Crystal; Symmetry; System; Theory; ΔE_sub [eV]
Nb6RhAu; Pm-3; Zr substituting for Nb, 1 in 24; r²SCAN; -0.2